compound, symmetry, system, theory, remark, result
B11 TiAu, -, uniaxial [001] strain of +1.6%, HISS, -, lowest optical phonon at the zone centre (negative if imaginary) 107.3 cm⁻¹
In2SnTeO8, Cmmm, -, MACE-MPA-0+D3(BJ) (machine-learned potential), without LO-TO splitting, top optical phonon 718 cm-1